DFT results

r²SCAN gives N on Ge's site next to a vacancy of Ge in diamond-cubic Ge (Fd-3m) (at the measured lattice, charge -3, C3v symmetry) a mean N–Ge distance over 3 neighbors of the defect N atom in a 64-site cell with one k-point of 1.964 Å and a net μ_spin of 0 μ_B.